## amorphous phase of In-Ga-Zn-O with 3:1:1 cation stoichiometry, O atom (bonded to 3 In and 1 Ga; 3.80 Å from the defect) at interstitial H (charge +1; as a hydroxyl; nearest metals In at 2.6 Å, Zn at 2.7 Å, In at 2.7 Å, Ga at 2.7 Å and In at 2.8 Å)
LAK on r2SCAN geometries results
remark: such values missed their lab check; a learned potential made the glass
¹⁷O quadrupolar coupling constant C_Q: 2.68 MHz

## amorphous Ga-Zn mixed oxide with a molar Ga-to-Zn ratio of 5:1, O atom (bonded to 3 Ga; 3.97 Å from the defect) at interstitial H (charge -1; as H on metal; nearest metals Ga at 1.6 Å, Ga at 2.1 Å, Ga at 3.0 Å, Ga at 3.1 Å and Zn at 3.3 Å)
LAK on r2SCAN geometries results
remark: such values missed their lab check; a learned potential made the glass; usually not the lowest form at this charge; includes a lasting rearrangement of the glass
¹⁷O quadrupolar coupling constant C_Q: 3.03 MHz

## amorphous phase of In-Ga-Zn-O with 1:1:4 cation stoichiometry, O atom (bonded to 3 In; to 3 In and 1 Zn without the defect; 2.95 Å from the defect) at interstitial H (charge +1; as a hydroxyl; nearest metals In at 2.5 Å, Zn at 2.5 Å, Zn at 2.5 Å, Zn at 2.7 Å and In at 2.8 Å)
HSE06 on r2SCAN geometries results
remark: such values missed their lab check; a learned potential made the glass; includes a lasting rearrangement of the glass
¹⁷O quadrupolar coupling constant C_Q: 4.31 MHz

## amorphous InGaZnO4 cooled from the melt at 3 K/ps, O atom (bonded to 3 In and 1 Zn at 2.03 to 2.31 Å), no defects, quench #7
HSE06 on r2SCAN geometries results
remark: such values missed their lab check; a learned potential made the glass
¹⁷O quadrupolar coupling constant C_Q: -2.97 MHz

## amorphous phase of In-Ga-Zn-O with 1:3:6 cation stoichiometry, O atom (bonded to 1 Ga and 2 Zn; 3.47 Å from the defect) at interstitial H (charge +1; as a hydroxyl; nearest metals Zn at 2.2 Å, Zn at 2.4 Å, Zn at 2.4 Å, Ga at 2.6 Å and Zn at 2.8 Å)
HSE06 on r2SCAN geometries results
remark: such values missed their lab check; a learned potential made the glass; includes a lasting rearrangement of the glass
¹⁷O quadrupolar coupling constant C_Q: 5.58 MHz

## amorphous phase of In-Ga-Zn-O with 1:1:2 cation stoichiometry, O atom (bonded to 2 In and 2 Zn; 3.58 Å from the defect) at interstitial H (charge -1; as a hydroxyl; nearest metals Zn at 2.6 Å, Zn at 2.6 Å, Ga at 2.6 Å, Ga at 2.6 Å and In at 2.9 Å)
DFT (r2SCAN) results
remark: such values missed their lab check; a learned potential made the glass; metals trap two of the electrons, and in HSE06 such forms are almost never as stable as charge +1; includes a lasting rearrangement of the glass
¹⁷O quadrupolar coupling constant C_Q: 4.03 MHz
η (EFG): 0.75

## amorphous In-Zn mixed oxide with a molar In-to-Zn ratio of 1:2, O atom (neighbours Zn at 1.92 Å (which has 3 O), Zn at 2.00 Å (5 O), In at 2.08 Å (4 O); 3.13 Å from the defect) at interstitial H (charge -1; as H on metal; nearest metals Zn at 1.6 Å, In at 2.3 Å, In at 2.5 Å, Zn at 2.8 Å and In at 3.1 Å)
LAK on r2SCAN geometries results
remark: such values missed their lab check; a learned potential made the glass; the structure isn't a minimum in HSE06; usually not the lowest form at this charge; includes a lasting rearrangement of the glass
¹⁷O quadrupolar coupling constant C_Q: -2.58 MHz
η (EFG): 0.66

## amorphous In-Ga mixed oxide with a molar In-to-Ga ratio of 3:1, O atom (bonded to 4 In; 3.95 Å from the defect) at interstitial H (charge +1; as a hydroxyl; nearest metals In at 2.6 Å, In at 2.7 Å, In at 2.8 Å, Ga at 2.9 Å and In at 3.5 Å)
DFT (r2SCAN) results
remark: such values missed their lab check; a learned potential made the glass
¹⁷O quadrupolar coupling constant C_Q: -2.99 MHz
η (EFG): 0.64

## amorphous In-Zn oxide (In:Zn = 1:1), O atom (bonded to 1 In and 2 Zn at 1.91 to 2.16 Å), defect-free, quenched sample 4
r2SCAN with semicore states results
remark: such values missed their lab check; a learned potential made the glass
¹⁷O quadrupolar coupling constant C_Q: 3.87 MHz

## amorphous phase of In-Ga-Zn-O with 3:1:2 cation stoichiometry, O atom (bonded to 2 In and 1 Ga at 1.87 to 2.23 Å), no defects, quench #3
HSE06 on r2SCAN geometries results
remark: such values missed their lab check; a learned potential made the glass
¹⁷O quadrupolar coupling constant C_Q: 5.33 MHz

## amorphous In-Ga-Zn oxide (In:Ga:Zn = 1:4:1), O atom (bonded to 2 In and 2 Ga; 2.77 Å from the defect) at interstitial H (charge -1; as H on metal; nearest metals Ga at 1.6 Å, Ga at 2.2 Å, Ga at 3.2 Å, Ga at 3.3 Å and In at 3.4 Å)
HSE06 on r2SCAN geometries results
remark: such values missed their lab check; a learned potential made the glass; usually not the lowest form at this charge; includes a lasting rearrangement of the glass
¹⁷O quadrupolar coupling constant C_Q: -1.83 MHz

## amorphous In-Ga-Zn oxide (In:Ga:Zn = 4:1:1), O atom (bonded to 3 In at 2.06 to 2.09 Å), defect-free, quenched sample 3
r2SCAN with semicore states results
remark: such values missed their lab check; a learned potential made the glass
¹⁷O quadrupolar coupling constant C_Q: 5.11 MHz

## amorphous In-Zn mixed oxide with a molar In-to-Zn ratio of 5:1, O atom (bonded to 3 In at 2.03 to 2.14 Å), no defects, quench #2
DFT (r2SCAN) results
remark: such values missed their lab check; a learned potential made the glass
¹⁷O quadrupolar coupling constant C_Q: 5.23 MHz
η (EFG): 0.32

## amorphous In-Ga-Zn oxide (In:Ga:Zn = 1:2:1), O atom (bonded to 1 In, 2 Ga and 1 Zn at 1.83 to 2.30 Å), defect-free, quenched sample 1
DFT (r2SCAN) results
remark: such values missed their lab check; a learned potential made the glass
¹⁷O quadrupolar coupling constant C_Q: 2.28 MHz
η (EFG): 0.34

## amorphous In-Zn mixed oxide with a molar In-to-Zn ratio of 1:3, O atom (bonded to 1 In and 3 Zn; 3.20 Å from the defect) at an O vacancy holding two H (charge 0; as two H on metals; the missing O was bonded to 3 In and 1 Zn; nearest metals In at 2.1 Å, Zn at 2.1 Å, In at 2.2 Å, In at 2.6 Å and Zn at 2.9 Å)
LAK on r2SCAN geometries results
remark: such values missed their lab check; a learned potential made the glass
¹⁷O quadrupolar coupling constant C_Q: 2.19 MHz

## amorphous In-Ga oxide (In:Ga = 1:5), O atom (bonded to 3 Ga; 3.26 Å from the defect) at an O vacancy holding one H (charge +1; as H on metal; the missing O was bonded to 3 Ga; nearest metals Ga at 1.8 Å, Ga at 1.8 Å, Ga at 2.2 Å, Ga at 3.5 Å and Ga at 3.9 Å)
HSE06 on r2SCAN geometries results
remark: such values missed their lab check; a learned potential made the glass
¹⁷O quadrupolar coupling constant C_Q: -4.74 MHz